Computed values

compound, space group, system, method, remark, result
the reaction Al(CH3CH(CH2)CH3)2F* → Al(CH3CH(CH2)CH3)F* + CH3CH(CH2)CH3* on Al-terminated D023-ZrAl3(110), -, -, rev-vdW-DF2, this method puts whole depositions too far uphill, reaction energy for separately adsorbed reactants and products -0.15 eV
wurtzite AlN, -, "Cr incorporated on the Al sublattice, μ_tot(q = 0) = 3 μB, μ_tot(q = -1) = 4 μB", HSE06, -, "total mass-weighted distortion ΔQ (0/-1) 1.03 amu^½ Å; largest atom displacement on changing charge state, 0/-1 0.13 angstrom"
SiCl4 adsorbate on Si-terminated Mo3Si(110) bearing 5.9 I atoms nm⁻², -, lateral cell area: 1.35 nm², rev-vdW-DF2, -, length of the Cl–Si bond in the adsorbed state 2.04 angstrom
ZrSiO4, "I41/amd, No. 141", "Pt incorporated on the Si sublattice, under the most favourable growth conditions for the dopant, Δμ_Pt = 0 eV and Δμ_Si = -7.11 eV relative to the elemental phases", r²SCAN with HSE06 band edges, not checked against measurements, formation energy with the Fermi level at midgap 3.92 eV
O-vacancy defect close to the Al2O3 (amorphous)/ZnO(11-20) heterointerface, -, "depth 3.8 Å in ZnO from interface 1, 4 Zn nearest neighbours", HSE06, one site in one model, "net spin magnetic moment in charge state 0 0.00 μ_B; shortest Zn···Zn separation across the vacancy, charge state 0 2.86 angstrom"
a-SiO2 (4.1 OH/nm²), -, "band of the O-H stretch of OH bonded to Hf (the higher in wavenumber of 2 such; one mode per cell) at the reacting site before the step O-H* + O-Hf(OH)3* → (O)2Hf(OH)2* + H2O (earlier: HfCl4 binds at O-H and loses Cl as HCl, then H2O replaces the grafted group's Cl with OH, releasing HCl (three times)), A_cell = 1.5 nm²", r²SCAN+rVV10, "one small patch, and a learned potential made the glass", average interatomic distance in the bonds that stretch 0.953 angstrom; Cartesian IFC between the bonded atoms in the bond direction 53.8 eV/Å²
cubic GaAs, -, "Sn incorporated on the Ga sublattice complexed with Si incorporated on the As sublattice, charge 0, atom: Si with 3 Ga at 2.38 Å and 1 Sn at 2.53 Å, part of the defect", r2SCAN, -, ground-state q_Bader(Si) -0.12 e
short-circuited RhAl/PbZr0.5Ti0.5O3/RhAl (001) heterostructure with Rh-terminated RhAl and with PbZr0.5Ti0.5O3 in the tetragonal P4mm phase, -, "17 cation planes thick, ending in PbO, ordered alloy, CsCl-type RhAl strained to fit the film, abrupt single-domain model", PBEsol with a finer k-mesh on r²SCAN+rVV10 geometries, the same calculation in HSE06 missed its lab check; the electrode is strained by up to 5.2%, electron Schottky barrier height with polarization pointing away from the interface 1.26 eV; n-type Schottky barrier with polarisation pointing towards the interface 0.80 eV; φBp at the interface where P points from the electrode into the film 1.14 eV; Φp (P pointing toward the interface) 1.60 eV
isolated In adatom at the A-type step (square microfacet) of Pt(111), -, -, transition-state theory on r²SCAN+rVV10 with PBEsol's prefactor, "this method missed its lab check on barriers; the slab's magnetism may be an artefact; the prefactor is assumed, and may be tenfold off", step-edge exchange rate per path for adatom descent at 25 °C 34 s⁻¹; step-edge exchange rate per path for adatom descent at 100 °C 4600 s⁻¹; step-edge exchange rate per path for adatom descent at 250 °C 1.2e+06 s⁻¹; step-edge exchange rate per path for adatom descent at 400 °C 2.7e+07 s⁻¹
MoO2(CH3C(O)CHC(CH2)O)(acac) adsorbed on Mo(111), -, acac: acetylacetonate, rev-vdW-DF2, -, "ΔWF on adsorption, 1.55 nm² per adsorbate -0.30 eV"
initially clean Pd(100) after adsorption of 0.8 Cl atoms per nm², -, A = 1.21 nm² per surface cell, r²SCAN+rVV10, its electronic state is in doubt; r2SCAN+rVV10's magnetism here may be an artefact, no. of broken back bonds (whole cell) 0
antipolar o-Hf0.5Zr0.5O2 (Pbca) with 12.5% Sc cation substitution compensated by 3.12% vacancies on the O sublattice, -, "coherent with the (001) plane of the polar phase at 0% biaxial strain, in its own most stable orientation, one SQS supercell (Hf14Zr14Sc4O62)", r²SCAN+rVV10, -, mean Bader charge on Sc atoms 2.12 e; mean Bader charge on Hf atoms 2.72 e; mean Bader charge on Zr atoms 2.68 e; mean Bader charge on O atoms -1.36 e
OsAl, Pm-3m, "interstitial Br, most stable site, Br next to 2 Al and 4 Os, Br taken from HBr with release of H2", PBEsol on rescaled r²SCAN geometries, "not checked against measurements; the small cell strains the interstitial, raising its energy", dissolution energy neglecting zero-point vibrations 8.30 eV; ZPE-corrected solution energy (ZPE from r2SCAN) 8.32 eV
monoclinic ZrO2, -, "Mn incorporated on the Zr sublattice, charge 0, spin 3/2, about C1 symmetry, nucleus: Zr with 7 O at 2.04 to 2.26 Å, 3.12 Å from the atom with the most spin", HSE06, -, atomic spin population (Voronoi partitioning) 0.003 electrons; Ns↑ − Ns↓ in the atom's PAW sphere 0.002 electrons; d-projected spin magnetization within the atom's PAW sphere 0.002 electrons
"amorphous Si2N2O with 1.7 NH2, 3.4 OH and 3.4 NH per nm²", -, "etch step (*O)SiF3 + H2O(g) → *OH + SiF3(OH)(g) (H2O breaking the last Si-O back bond; once the site has reacted with 2 HF; the site also has a dative bond to *NH2), at the Si that starts bonded to F at 1.64, F at 1.64, F at 1.67, N at 1.74 and O at 1.77 Å, whose 1.77 Å bond breaks, 1.18 nm² cell", r²SCAN+rVV10, "one patch of a glass that a learned potential made; one site of one small amorphous model; the reference surface relaxed to a lower form; the surface is metastable, as it has a lower form", vacuum-aligned HOMO level of the starting slab -5.84 eV; lowest unoccupied level of the slab relative to the vacuum level before reaction -1.37 eV
a bilayer of ZrSSe (S-Zr-Se from the bottom) on ZrSe2 in AbC BaC stacking, -, "sites lettered from the bottom, anions in capitals, strained to a common lattice", rev-vdW-DF2, not checked against measurements, electrostatic potential step Δφ across the slab (vacuum above minus below) -90.8 mV; rigid-layer shear mode frequency 13.7 cm⁻¹; interlayer breathing mode frequency in the rigid-layer approximation 33.9 cm⁻¹